Computed values

Within GGA-PBEsol, Sr$_{2}$Pd$_{3}$ZnGe$_{4}$ (space group P$\bar{4}$m2) is found to have a formation energy of -0.7 eV/atom.
Within r²SCAN+rVV10, BaPt3Si (space group P4/nmm) is found to have a formation energy of -0.8 eV/atom.
Within HSE, La$_{3}$LuBiSb$_{3}$ (space group Amm2) (remark: doubtful: it includes the strain energy of another functional's geometry) is found to have a formation energy of -1.4 eV/atom.
NbCo$_{4}$Ge$_{5}$ (space group P4/mmm) was studied in GGA-PBEsol, where its formation energy equals -0.1 eV/atom.